We ran r2SCAN+rVV10 on a two-dimensional crystal of Ge2AlTaO6 (R3) (thickness 1 layer) and found that its electron affinity χ is 3.02 eV.